Simulation summary

With DFT (r2SCAN), we obtain for Ti3W (0 0 1) (Cmcm, #63) (4.4 Å thick film) a near-Fermi-level density of states (DOS, window half-width ≈ 0.2 eV) of 1.497 states/eV per atom.

Calculations on HgSnSe (P3m1, #156) with DFT (r2SCAN) yield an enthalpy of formation of -0.23 eV atom⁻¹.

Calculations on a two-dimensional (2D) nanosheet of Ag2TeI6 (P-31m, #162) (1-layer) with PBEsol+D3 yield a conduction band minimum below the vacuum level of 4.28 eV.

With optPBE-vdW, we obtain for NbMo (3 1 1) (Fd-3m, #227) (7.7 Å thick film) (remark: doubtful: it includes the strain energy of another functional's geometry) an E_surf of 2.99 J m⁻².

With BLYP, we obtain for the (11-20) surface of GaPbIO6 (P312) (10.3 Å film) (remark: doubtful: it includes the strain energy of another functional's geometry) an E_surf of 0.77 J m⁻².

With DFT (LDA), we obtain for germanium-site lead in InGeO3 (P-31m, #162) (substituted fraction x = 1/6) (remark: doubtful: it includes the strain energy of another functional's geometry) a substitutional energy of 2.18 eV.

With DFT-PBEsol, we obtain for a neutral copper-on-sodium antisite in RbNaCuP (P2_1/m, #11) (32-atom supercell, referenced to the pure elements) a defect formation enthalpy ΔHf of 0.99 eV.

With DFT-PBEsol, we obtain for a neutral vacancy on the fluorine sublattice in Cs2NaWF6 (Fm-3m, #225) (30 atoms per supercell) (remark: doubtful: the average over energy may be far from the value at the Fermi level itself, and can even change the other way) a near-Fermi-level density of states (DOS, window half-width ≈ 0.4 eV) of 0.862 states/eV per atom.

Calculations on a neutral vacancy on the nitrogen sublattice (next to 3 Hf and 3 Ti) in Ti5Hf2C2N5 (P-1, #2) (28 atoms per supercell) with hybrid DFT (HSE06) yield a near-Fermi-level density of states (DOS, window half-width ≈ 0.4 eV) of 0.269 states/eV per atom.

Calculations on Ba4N4ClF (C2, #5) with DFT (r2SCAN) yield a near-Fermi-level density of states (DOS, window half-width ≈ 0.4 eV) of 0.376 states/eV per atom and an enthalpy of mixing ΔH_mix from the C2/c end members Ba2N2F and Ba2N2Cl of 23.30 meV atom⁻¹.

Calculations on the (11-20) surface of LiBaP (P63/mmc) (9.0 Å film) with WC (remark: doubtful: it includes the strain energy of another functional's geometry) yield an E_surf of 0.78 J m⁻².

With DFT (LDA), we obtain for Rb2AgTaS4 (0 1 0) (Fddd, #70) (6.8 Å thick film) a theoretical Eg^dir of 2.451 eV.